compound  space group  system  functional  remark  result
Ti (titanium)  P6<sub>3</sub>/mmc, #194  open [1-100] step on the (0001) surface, vicinal (1 1 -2 11), 8.0 Å terraces, step height 1 ML, no reconstruction, avg. of 2 alternating steps, avg. over Ti sites with CN = 10 for r<sub>cut</sub> = 3.41 Å  PBEsol  -  outward displacement from the bulk site (normal to the vicinal surface) -0.15 Å; mean change in its bond lengths from the bulk -1.4 %; centre of its occupied d states (relative to the Fermi level) -1.15 eV
CH<sub>3</sub>OH* → CH<sub>3</sub>O* + H* step on the (0001) facet of Ru precovered with 1.3 DMPD per nm²  -  1.59 nm² cell, dmpd: 2,4-dimethylpentadienyl  optB88-vdW//rev-vdW-DF2  the same calculation in rev-vdW-DF2 missed its lab check on clean surfaces' barriers; the clean surface's cell may differ in width  energy of the transition state less that on the clean surface, both relative to the gas -0.15 eV